First-principles data

substitutional C on an O site near the amorphous Al₂O₃/amorphous InGa₃Zn₂O₈ interface (z = 1.0 Å into amorphous InGa₃Zn₂O₈, with z = 0 at interface 1) was studied in TASK (remark: one site in one model; a metastable level in HSE06; a nearby site is lower; a lower state of another sort isn't counted; includes a wider rearrangement of the stack; an unsure charge correction; the same calculation in HSE06 missed its lab check), where its ε(+4/+3) − E_VBM, a-InGa₃Zn₂O₈ equals 1.69 eV.

Within r²SCAN, substitutional N on an O site near the amorphous HfO₂/amorphous InGa₃Zn₂O₈ interface (d = 5.5 Å from interface 1 into a-HfO₂, local coordination 4 × Hf) (remark: one site in one model; one charge is only metastable; includes a wider rearrangement of the stack; the same calculation in HSE06 missed its lab check) is found to have an ε(+2/+1) − E_VBM, a-InGa₃Zn₂O₈ of 2.08 eV and an ε(+2/-1) − E_VBM, a-InGa₃Zn₂O₈ of 1.73 eV.